Relaxed structures from a DFT study of the reaction O-H* + B(OiPr)3 → O-B(OiPr)2* + iPrOH (first ligand exchange) on α-cristobalite SiO2(101) with 4.9 single silanols per nm²

They can include metastable forms, forms that only their symmetry keeps from distorting, and reference structures, such as a clean host or a free molecule. Many lattices were held, and may come from another functional. Learned potentials proposed many of the starting structures, and made any amorphous part.

A slab (1 B, 6 C, 29 H, 66 O and 32 Si atoms), relaxed in r2SCAN+rVV10 with the first 40 atoms held:
134
Lattice="12.8567 0 0 -2.0524 12.6918 0 0 0 25" pbc="T T F"
H 7.08 2.814 6
H 3.353 5.987 6
H -0.375 9.16 6
H 8.755 12.333 6
H 1.73 0.184 6.474
H 10.859 3.357 6.474
H 7.132 6.53 6.474
H 3.405 9.703 6.474
O 5.86 1.102 7.332
O 2.133 4.275 7.332
O 11.262 7.448 7.332
O 7.535 10.621 7.332
Si 6.589 2.542 7.355
Si 2.862 5.715 7.355
Si -0.866 8.888 7.355
Si 8.264 12.061 7.355
Si 2.254 0.295 7.843
O 9.267 0.518 7.774
Si 11.383 3.467 7.843
O 5.539 3.691 7.774
Si 7.656 6.64 7.843
O 1.812 6.864 7.774
Si 3.929 9.813 7.843
O 10.941 10.037 7.774
O 0 2.816 7.898
O 9.129 5.989 7.898
O 5.402 9.162 7.898
O 1.675 12.335 7.898
Si 5.232 0.017 8.345
O 2.383 1.84 8.29
Si 1.505 3.19 8.345
O 11.512 5.013 8.29
Si 10.634 6.363 8.345
O 7.785 8.186 8.29
Si 6.907 9.536 8.345
O 4.058 11.358 8.29
O 7.806 2.577 8.414
O 4.078 5.75 8.414
O 0.351 8.923 8.414
O 9.481 12.096 8.414
Si 9.109 1.72 8.854
O 10.409 2.678 8.865
Si 5.378 4.892 8.856
O 6.681 5.847 8.866
Si 1.651 8.065 8.851
O 2.953 9.021 8.867
Si 10.778 11.238 8.851
O -0.772 12.19 8.867
O 5.229 0.639 9.837
O 1.522 3.852 9.81
O 10.663 7.006 9.823
O 6.936 10.178 9.822
O 1.458 7.481 10.346
O 10.552 10.664 10.345
O 8.938 1.155 10.358
O 5.188 4.33 10.362
O 0.111 2.158 11.229
O 9.187 5.349 11.225
O 5.452 8.528 11.224
Si 4.591 0.431 11.306
Si 0.858 3.597 11.251
Si 9.98 6.761 11.258
Si 6.253 9.938 11.257
O 1.728 11.718 11.326
O 3.596 1.656 11.646
O -0.188 4.785 11.584
O 8.962 7.971 11.583
O 5.246 11.155 11.584
Si 9.412 1.376 11.894
Si 5.656 4.547 11.9
Si 1.919 7.697 11.882
Si 11.041 10.86 11.875
O 3.395 7.101 12.149
O -0.35 10.215 12.071
O 10.889 0.785 12.159
O 7.128 3.937 12.152
O 9.511 2.944 12.273
O 5.78 6.118 12.268
O 2.029 9.265 12.255
O -1.671 12.421 12.264
O 5.778 0.439 12.404
Si 12.446 1.132 12.382
O 2.027 3.667 12.36
Si 8.675 4.319 12.376
O 11.131 6.774 12.397
Si 4.941 7.492 12.369
O 7.405 9.944 12.394
Si 1.175 10.629 12.39
Si -0.402 5.905 12.737
Si 8.727 9.08 12.743
O 8.361 0.588 12.834
Si 3.325 2.79 12.779
O 0.869 6.905 12.828
O 9.995 10.082 12.838
Si 5.049 12.265 12.752
O 4.608 3.781 12.863
O -0.141 1.826 13.833
O 8.907 5.025 13.831
O 5.162 8.198 13.827
O 1.302 11.229 13.873
H 0.788 1.827 14.123
O 2.896 2.135 14.191
H 9.813 4.975 14.169
O -0.732 5.179 14.16
H 6.071 8.172 14.163
O 8.383 8.336 14.152
H 4.966 10.581 14.227
O 4.818 11.534 14.182
H -0.376 4.291 14.293
H 8.711 7.435 14.264
H 3.423 1.387 14.574
H 2.584 8.975 14.67
B 1.984 11.519 15.025
H 6.382 1.67 15.052
H 0.151 9.212 15.177
O 4.256 0.158 15.283
H 0.746 7.642 15.734
C 2.258 9.175 15.698
H 5.108 2.65 15.802
C 0.823 8.722 15.886
O 2.37 10.597 15.935
C 5.816 1.834 15.972
C 5.098 0.571 16.398
H 3.213 7.421 16.493
H 4.226 8.873 16.524
H 3.768 12.46 16.563
C 3.209 8.5 16.662
H 6.515 2.144 16.753
H 0.489 8.955 16.902
H 3.479 1.537 17.436
C 4.229 0.763 17.623
H 2.901 8.695 17.693
H 1.669 12.524 17.884
H 4.84 1.075 18.474

A slab (1 B, 6 C, 29 H, 66 O and 32 Si atoms), relaxed in r2SCAN+rVV10 with the first 40 atoms held:
134
Lattice="12.8567 0 0 -2.0524 12.6918 0 0 0 25" pbc="T T F"
H 7.08 2.814 6
H 3.353 5.987 6
H -0.375 9.16 6
H 8.755 12.333 6
H 1.73 0.184 6.474
H 10.859 3.357 6.474
H 7.132 6.53 6.474
H 3.405 9.703 6.474
O 5.86 1.102 7.332
O 2.133 4.275 7.332
O 11.262 7.448 7.332
O 7.535 10.621 7.332
Si 6.589 2.542 7.355
Si 2.862 5.715 7.355
Si -0.866 8.888 7.355
Si 8.264 12.061 7.355
Si 2.254 0.295 7.843
O 9.267 0.518 7.774
Si 11.383 3.467 7.843
O 5.539 3.691 7.774
Si 7.656 6.64 7.843
O 1.812 6.864 7.774
Si 3.929 9.813 7.843
O 10.941 10.037 7.774
O 0 2.816 7.898
O 9.129 5.989 7.898
O 5.402 9.162 7.898
O 1.675 12.335 7.898
Si 5.232 0.017 8.345
O 2.383 1.84 8.29
Si 1.505 3.19 8.345
O 11.512 5.013 8.29
Si 10.634 6.363 8.345
O 7.785 8.186 8.29
Si 6.907 9.536 8.345
O 4.058 11.358 8.29
O 7.806 2.577 8.414
O 4.078 5.75 8.414
O 0.351 8.923 8.414
O 9.481 12.096 8.414
Si 10.774 11.238 8.848
Si 9.108 1.719 8.855
O 10.408 2.678 8.865
Si 5.378 4.892 8.855
O 6.682 5.847 8.866
Si 1.652 8.066 8.855
O 2.954 9.022 8.866
O -0.773 12.185 8.869
O 5.241 0.637 9.838
O 1.526 3.839 9.818
O 10.67 7.002 9.824
O 6.942 10.18 9.82
O 10.504 10.661 10.332
O 8.94 1.15 10.359
O 5.185 4.324 10.357
O 1.469 7.508 10.364
O 0.123 2.13 11.234
O 9.217 5.316 11.218
O 5.484 8.498 11.208
Si 4.603 0.396 11.302
Si 0.873 3.567 11.262
Si 9.995 6.737 11.259
Si 6.268 9.919 11.255
O 1.75 11.675 11.278
O -0.171 4.755 11.604
O 8.964 7.934 11.592
O 5.248 11.119 11.593
O 3.598 1.609 11.659
Si 11.031 10.831 11.85
Si 9.415 1.352 11.898
Si 5.664 4.526 11.893
Si 1.93 7.704 11.906
O -0.358 10.174 11.959
O 7.141 3.921 12.129
O 10.894 0.759 12.155
O 3.411 7.117 12.16
O 9.516 2.917 12.29
O 5.782 6.094 12.275
O 2.016 9.262 12.333
Si 1.141 10.622 12.347
O -1.667 12.385 12.261
O 5.778 0.392 12.412
Si 12.453 1.099 12.381
O 2.042 3.623 12.372
Si 8.686 4.296 12.37
O 11.149 6.754 12.396
Si 4.966 7.481 12.366
O 7.425 9.927 12.386
Si -0.387 5.885 12.745
Si 8.737 9.052 12.743
O 8.363 0.558 12.831
Si 3.345 2.752 12.787
O 0.884 6.885 12.835
O 10.014 10.042 12.836
Si 5.054 12.228 12.765
O 4.627 3.744 12.854
O -0.134 1.784 13.836
O 8.904 5.015 13.823
O 5.215 8.202 13.812
O 1.146 11.312 13.797
H 0.793 1.783 14.129
H 6.129 8.177 14.137
O 2.941 2.109 14.212
H 9.806 4.963 14.171
O -0.722 5.173 14.173
O 8.385 8.314 14.154
H 4.963 10.534 14.22
O 4.849 11.492 14.195
H -0.363 4.288 14.316
H 8.689 7.402 14.255
H 3.465 1.355 14.582
H 0.841 9.123 14.767
B 1.756 11.473 15.011
H 3.152 8.291 15.149
O 4.239 0.054 15.292
H 6.555 1.307 15.394
H 1.951 7.142 15.761
C 1.285 9.184 15.767
H 5.261 2.412 15.91
C 2.372 8.141 15.898
O 1.884 10.491 15.931
C 5.86 1.543 16.202
C 4.968 0.36 16.51
H -0.291 8.063 16.706
H -0.569 9.812 16.683
C 0.192 9.038 16.805
H 3.522 12.174 16.751
H 2.831 8.195 16.889
H 6.443 1.812 17.087
H 3.342 1.49 17.356
C 3.976 0.638 17.621
H 0.612 9.116 17.812
H 1.291 12.459 17.801
H 4.503 0.879 18.548

A slab (1 B, 6 C, 29 H, 66 O and 32 Si atoms), relaxed in r2SCAN+rVV10 with the first 40 atoms held:
134
Lattice="12.8567 0 0 -2.0524 12.6918 0 0 0 25" pbc="T T F"
H 7.08 2.814 6
H 3.353 5.987 6
H -0.375 9.16 6
H 8.755 12.333 6
H 1.73 0.184 6.474
H 10.859 3.357 6.474
H 7.132 6.53 6.474
H 3.405 9.703 6.474
O 5.86 1.102 7.332
O 2.133 4.275 7.332
O 11.262 7.448 7.332
O 7.535 10.621 7.332
Si 6.589 2.542 7.355
Si 2.862 5.715 7.355
Si -0.866 8.888 7.355
Si 8.264 12.061 7.355
Si 2.254 0.295 7.843
O 9.267 0.518 7.774
Si 11.383 3.467 7.843
O 5.539 3.691 7.774
Si 7.656 6.64 7.843
O 1.812 6.864 7.774
Si 3.929 9.813 7.843
O 10.941 10.037 7.774
O 0 2.816 7.898
O 9.129 5.989 7.898
O 5.402 9.162 7.898
O 1.675 12.335 7.898
Si 5.232 0.017 8.345
O 2.383 1.84 8.29
Si 1.505 3.19 8.345
O 11.512 5.013 8.29
Si 10.634 6.363 8.345
O 7.785 8.186 8.29
Si 6.907 9.536 8.345
O 4.058 11.358 8.29
O 7.806 2.577 8.414
O 4.078 5.75 8.414
O 0.351 8.923 8.414
O 9.481 12.096 8.414
Si 10.774 11.238 8.848
Si 9.108 1.72 8.855
O 10.409 2.678 8.865
Si 5.378 4.892 8.856
O 6.682 5.846 8.866
Si 1.652 8.066 8.852
O 2.954 9.021 8.867
O -0.773 12.186 8.869
O 5.248 0.643 9.837
O 1.527 3.836 9.819
O 10.673 7.001 9.825
O 6.941 10.171 9.824
O 10.51 10.663 10.334
O 8.94 1.156 10.359
O 5.18 4.327 10.359
O 1.464 7.498 10.354
O 0.127 2.116 11.23
O 9.213 5.31 11.207
O 5.484 8.491 11.224
O 1.751 11.663 11.235
Si 4.604 0.385 11.296
Si 0.876 3.555 11.262
Si 9.993 6.73 11.256
Si 6.269 9.911 11.262
O -0.173 4.739 11.607
O 8.963 7.925 11.591
O 5.252 11.114 11.599
O 3.592 1.589 11.663
Si 9.41 1.355 11.899
Si 5.658 4.521 11.897
Si 1.926 7.695 11.893
Si 11.032 10.827 11.855
O -0.353 10.175 11.97
O 7.137 3.919 12.123
O 10.889 0.76 12.155
O 3.403 7.102 12.15
O 9.515 2.92 12.297
O 5.771 6.086 12.293
O 2.021 9.256 12.308
Si 1.156 10.622 12.322
O -1.674 12.379 12.278
O 5.768 0.371 12.417
Si 12.448 1.096 12.383
O 2.044 3.608 12.373
Si 8.68 4.298 12.364
O 11.143 6.737 12.397
Si 4.953 7.473 12.376
O 7.429 9.917 12.391
Si -0.388 5.874 12.742
Si 8.74 9.039 12.747
O 8.354 0.565 12.828
Si 3.345 2.732 12.79
O 0.875 6.882 12.821
O 10.019 10.029 12.837
Si 5.055 12.223 12.771
O 4.627 3.725 12.854
O 1.227 11.358 13.746
O -0.142 1.793 13.834
O 8.893 5.033 13.811
O 5.175 8.193 13.827
H 0.786 1.798 14.125
O 2.925 2.1 14.215
H 9.788 4.967 14.174
O -0.703 5.168 14.178
H 8.674 7.371 14.235
H 6.084 8.179 14.162
O 8.4 8.295 14.156
H 4.925 10.527 14.213
O 4.88 11.491 14.205
H -0.372 4.269 14.303
H 0.586 9.076 14.454
H 3.386 1.342 14.639
B 1.418 11.406 15.096
H 2.882 8.429 15.154
H 1.747 7.096 15.424
C 0.842 9.046 15.519
O 1.774 12.637 15.591
C 2.012 8.11 15.734
O 1.239 10.368 15.944
H -0.709 7.646 16.007
H -1.216 9.343 16.104
C -0.393 8.651 16.3
H 6.275 0.13 16.628
H 4.701 2.174 16.704
H 2.287 8.093 16.792
C 4.154 0.112 16.997
H 3.569 11.22 17.005
H 2.994 1.934 17.114
C 3.501 12.282 17.247
C 4.01 1.584 17.313
H -0.182 8.65 17.372
H 1.376 12.22 17.575
H 3.767 12.416 18.298
H 4.24 1.764 18.365

A slab (1 B, 6 C, 29 H, 66 O and 32 Si atoms), relaxed in r2SCAN+rVV10 with the first 40 atoms held:
134
Lattice="12.8567 0 0 -2.0524 12.6918 0 0 0 25" pbc="T T F"
H 7.08 2.814 6
H 3.353 5.987 6
H -0.375 9.16 6
H 8.755 12.333 6
H 1.73 0.184 6.474
H 10.859 3.357 6.474
H 7.132 6.53 6.474
H 3.405 9.703 6.474
O 5.86 1.102 7.332
O 2.133 4.275 7.332
O 11.262 7.448 7.332
O 7.535 10.621 7.332
Si 6.589 2.542 7.355
Si 2.862 5.715 7.355
Si -0.866 8.888 7.355
Si 8.264 12.061 7.355
Si 2.254 0.294 7.843
O 9.266 0.518 7.774
Si 11.383 3.467 7.843
O 5.539 3.691 7.774
Si 7.656 6.64 7.843
O 1.812 6.864 7.774
Si 3.929 9.813 7.843
O 10.942 10.037 7.774
O 0 2.816 7.898
O 9.129 5.989 7.898
O 5.402 9.162 7.898
O 1.675 12.335 7.898
Si 5.232 0.017 8.345
O 2.383 1.84 8.29
Si 1.505 3.19 8.345
O 11.512 5.013 8.29
Si 10.634 6.363 8.345
O 7.785 8.186 8.29
Si 6.907 9.536 8.345
O 4.058 11.358 8.29
O 7.806 2.577 8.414
O 4.078 5.75 8.414
O 0.351 8.923 8.414
O 9.48 12.096 8.414
Si 9.109 1.72 8.855
O 10.409 2.678 8.866
Si 5.378 4.892 8.857
O 6.681 5.848 8.866
Si 1.651 8.065 8.85
O 2.953 9.022 8.867
Si 10.777 11.238 8.851
O -0.773 12.189 8.868
O 5.232 0.636 9.838
O 1.524 3.849 9.813
O 10.664 7.006 9.823
O 6.937 10.178 9.822
O 1.46 7.475 10.344
O 10.543 10.664 10.342
O 8.939 1.154 10.36
O 5.188 4.33 10.362
O 0.111 2.154 11.23
O 9.19 5.345 11.223
O 5.452 8.526 11.223
Si 4.592 0.427 11.306
Si 0.861 3.591 11.254
Si 9.982 6.758 11.258
Si 6.254 9.937 11.257
O 1.724 11.717 11.325
O 3.6 1.656 11.643
O -0.184 4.781 11.588
O 8.963 7.965 11.586
O 5.248 11.153 11.584
Si 9.412 1.374 11.896
Si 5.657 4.547 11.9
Si 1.921 7.694 11.879
Si 11.039 10.855 11.871
O -0.353 10.206 12.053
O 10.888 0.782 12.161
O 7.129 3.936 12.15
O 3.396 7.1 12.151
O 2.031 9.264 12.244
O 9.512 2.942 12.275
O 5.781 6.118 12.269
O -1.67 12.415 12.262
O 5.775 0.431 12.408
Si 12.447 1.127 12.383
O 2.027 3.656 12.367
Si 8.676 4.317 12.375
O 11.134 6.769 12.397
Si 4.942 7.492 12.37
O 7.406 9.939 12.394
Si 1.169 10.623 12.382
Si -0.399 5.903 12.738
Si 8.728 9.076 12.744
O 8.358 0.587 12.835
Si 3.33 2.784 12.781
O 0.87 6.905 12.826
O 9.996 10.077 12.837
Si 5.049 12.261 12.755
O 4.609 3.781 12.864
O -0.139 1.819 13.834
O 8.907 5.026 13.829
O 5.164 8.2 13.826
O 1.283 11.214 13.869
H 0.79 1.817 14.125
O 2.91 2.122 14.193
H 9.813 4.978 14.168
O -0.725 5.18 14.163
H 6.075 8.177 14.159
O 8.385 8.333 14.153
H 4.966 10.573 14.226
O 4.823 11.527 14.184
H -0.373 4.291 14.295
H 8.707 7.429 14.263
H 3.433 1.371 14.573
H 2.502 8.921 14.65
B 1.959 11.48 15.03
H 6.4 1.599 15.11
H 0.076 9.209 15.172
O 4.245 0.113 15.302
H 0.641 7.622 15.709
C 2.185 9.119 15.68
H 5.111 2.584 15.829
C 0.742 8.698 15.872
O 2.331 10.539 15.927
C 5.814 1.767 16.016
C 5.081 0.508 16.427
H 3.094 7.338 16.464
H 4.151 8.757 16.485
C 3.125 8.417 16.634
H 3.742 12.388 16.594
H 6.496 2.078 16.811
H 0.419 8.927 16.891
H 3.462 1.481 17.462
C 4.203 0.697 17.646
H 2.833 8.619 17.668
H 1.631 12.461 17.894
H 4.81 0.993 18.506

A slab (1 B, 6 C, 29 H, 66 O and 32 Si atoms), relaxed in r2SCAN+rVV10 with the first 40 atoms held:
134
Lattice="12.8567 0 0 -2.0524 12.6918 0 0 0 25" pbc="T T F"
H 7.08 2.814 6
H 3.353 5.987 6
H -0.375 9.16 6
H 8.755 12.333 6
H 1.73 0.184 6.474
H 10.859 3.357 6.474
H 7.132 6.53 6.474
H 3.405 9.703 6.474
O 5.86 1.102 7.332
O 2.133 4.275 7.332
O 11.262 7.448 7.332
O 7.535 10.621 7.332
Si 6.589 2.542 7.355
Si 2.862 5.715 7.355
Si -0.866 8.888 7.355
Si 8.264 12.061 7.355
Si 2.254 0.294 7.843
O 9.266 0.518 7.774
Si 11.383 3.467 7.843
O 5.539 3.691 7.774
Si 7.656 6.64 7.843
O 1.812 6.864 7.774
Si 3.929 9.813 7.843
O 10.942 10.037 7.774
O 0 2.816 7.898
O 9.129 5.989 7.898
O 5.402 9.162 7.898
O 1.675 12.335 7.898
Si 5.232 0.017 8.345
O 2.383 1.84 8.29
Si 1.505 3.19 8.345
O 11.512 5.013 8.29
Si 10.634 6.363 8.345
O 7.785 8.186 8.29
Si 6.907 9.536 8.345
O 4.058 11.358 8.29
O 7.806 2.577 8.414
O 4.078 5.75 8.414
O 0.351 8.923 8.414
O 9.48 12.096 8.414
Si 9.109 1.723 8.848
O 10.409 2.678 8.866
Si 5.378 4.891 8.855
O 6.68 5.848 8.866
Si 1.651 8.066 8.856
O 2.955 9.019 8.866
Si 10.778 11.238 8.852
O -0.774 12.191 8.867
O 5.265 0.643 9.83
O 1.529 3.831 9.824
O 10.671 7.01 9.82
O 6.902 10.162 9.835
O 10.547 10.672 10.348
O 8.932 1.158 10.35
O 5.186 4.308 10.351
O 1.453 7.502 10.358
O 0.074 2.161 11.237
O 9.158 5.367 11.203
Si 9.971 6.769 11.245
O 1.721 11.685 11.236
Si 4.577 0.398 11.266
Si 0.856 3.582 11.263
O 5.44 8.538 11.303
Si 6.242 9.946 11.29
O 3.564 1.621 11.57
O -0.169 4.788 11.589
O 8.963 7.988 11.559
O 5.252 11.177 11.63
Si 9.398 1.403 11.881
Si 5.644 4.524 11.891
Si 1.906 7.712 11.902
Si 11.041 10.866 11.878
O 7.123 3.929 12.15
O -0.347 10.239 12.067
O 10.857 0.777 12.163
O 9.527 2.972 12.244
O 3.372 7.09 12.161
O 5.749 6.092 12.256
O 2.021 9.273 12.299
O -1.69 12.429 12.273
O 5.721 0.417 12.412
Si 12.412 1.13 12.384
O 2.011 3.6 12.396
Si 8.667 4.333 12.358
O 11.113 6.761 12.392
Si 4.918 7.469 12.413
O 7.418 9.958 12.403
Si 1.183 10.654 12.377
Si 3.331 2.721 12.736
Si -0.413 5.906 12.738
Si 8.735 9.08 12.735
O 8.319 0.661 12.822
O 4.597 3.725 12.835
O 0.843 6.918 12.833
O 10.001 10.082 12.843
Si 5.032 12.312 12.766
O -0.199 1.823 13.842
O 8.906 5.044 13.811
O 1.347 11.375 13.819
O 5.107 8.087 13.904
O 2.984 1.957 14.134
H 9.817 5.001 14.139
O 8.412 8.31 14.134
H 3.298 1.045 14.221
H 0.715 1.784 14.165
O -0.755 5.17 14.153
H 8.687 7.386 14.201
H 6.013 8.179 14.231
O 4.91 11.653 14.213
H -0.411 4.276 14.277
H 2.057 11.021 14.409
H 2.556 7.87 14.985
H 7.217 10.853 15.026
B 4.609 10.813 15.241
H 1.131 8.872 15.344
O 3.312 10.382 15.358
C 2.025 8.406 15.773
H 8.415 0.324 15.892
C 6.899 10.926 16.074
O 5.534 10.448 16.161
C 2.925 9.445 16.403
H 10.055 0.035 16.482
H 1.702 7.682 16.525
C 6.97 12.37 16.528
H 7.639 8.971 16.605
H 3.841 8.973 16.769
C 7.738 10.006 16.933
H 8.792 10.285 16.862
H 1.364 10.732 17.144
C 2.259 10.225 17.517
H 6.621 12.456 17.561
H 2.941 10.974 17.926
H 7.426 10.079 17.979
H 1.962 9.552 18.325
